Within GGA-PBEsol, a (100) slab of Rb2AuCuTe2 (film thickness ~8 Å, plane indexed on the ordered lattice, Cs replacing the outermost Rb atoms) (remark: doubtful) is found to have a height between the outermost atoms of 4.606 Å.
I substituting for Se (I_Se) in a sheet of VSe2 (x_I = 12.5%) was studied in r²SCAN, where its height between the outermost atoms equals 3.461 Å, its mean distance from the doped site to its 3 nearest neighbours equals 2.767 Å and its change in area per atom equals 2.057 %.
Within r²SCAN, a neutral Pd antisite on the Fe site (Pd_Fe) in a sheet of FePd2O6 (36 atoms per supercell) is found to have a height between the outermost atoms of 1.974 Å and a mean outward shift of the defect site's first shell of neighbours of 0.056 Å.
An isolated sheet of SrH2S2 [P-3m1] (4L) was studied in HSE06+D3, where its height between the outermost atoms equals 23.33 Å and its mean spacing of the layers equals 5.978 Å.
Within GGA-PBEsol, a neutral Se vacancy (V_Se) (next to 1 Sb and 2 Ti) in a sheet of TiSbSe4 (36 atoms per supercell) is found to have a height between the outermost atoms of 3.320 Å, a mean outward shift of the defect site's first shell of neighbours of 0.376 Å and a largest shift of a host atom of 0.513 Å.
Within HSE, a neutral Cu vacancy in a sheet of CuF3 (32-atom cell) is found to have a height between the outermost atoms of 2.105 Å, a mean outward shift of the defect site's first shell of neighbours of 0.139 Å and a largest shift of a host atom of 0.202 Å.
A (001) slab of LiYbO2 (slab thickness of about 7 Å) was studied in GGA-PBEsol (remark: doubtful), where its height between the outermost atoms equals 4.894 Å.
Within HSE06+D3, a sheet of YHBrI [R3m] (1 layer) is found to have a height between the outermost atoms of 4.002 Å and a lattice constant a of 3.902 Å.
A neutral S vacancy (V_S) (next to 1 As and 2 In) in a sheet of InAsS3 (20 atoms per supercell) was studied in r²SCAN, where its height between the outermost atoms equals 6.660 Å, its mean outward shift of the defect site's first shell of neighbours equals -0.207 Å and its largest shift of a host atom equals 0.744 Å.
An isolated sheet of ZrNb2Te6 [C2/m] (2L) was studied in r²SCAN+D3(BJ), where its height between the outermost atoms equals 10.50 Å and its mean spacing of the layers equals 6.792 Å.
A neutral Br vacancy (V_Br) in a sheet of Bi2O2ClBr (in-plane strain εxx = εyy = -2%, 24 atoms per cell) was studied in GGA-PBEsol, where its height between the outermost atoms equals 5.639 Å, its mean outward shift of the defect site's first shell of neighbours equals -0.002 Å and its largest shift of a host atom equals 0.045 Å.
Within HSE06+D3, an isolated sheet of HfSeH2 [R-3m] (3L) is found to have a height between the outermost atoms of 26.01 Å and a mean spacing of the layers of 9.759 Å.